First-principles data

HfCoSi (P4/nmm), neutral Si self-interstitial, 24-atom cell, μ$_{i}$ = μ$_{i}$(pure element); HSE06 (remark: doubtful: it includes the strain energy of another functional's geometry); formation energy 3.32 eV